Simulation summary

Within DFT-PBEsol, Ba2Ta2O7 (barium tantalum oxide) [#74] (shear strain of +3.6% between the [001] and [010] directions) (remark: without LO-TO splitting) is found to have a highest optical phonon frequency at Γ of 857 cm-1. HfRhIrSn [F-43m] was studied in DFT (LDA) (remark: without LO-TO splitting), where its highest optical phonon frequency at Γ equals 167 cm-1. VTi2CN2 [#139] was studied in PET-OMAD-S (machine-learned potential) (remark: without LO-TO splitting), where its highest optical phonon frequency at Γ equals 710 cm-1. Within DFT-HSE06, YZrF6 (yttrium zirconium fluoride) [#225] ([110] axis strained by +1.5%, remaining dimensions unchanged) (remark: without LO-TO splitting) is found to have a highest optical phonon frequency at Γ of 544 cm-1.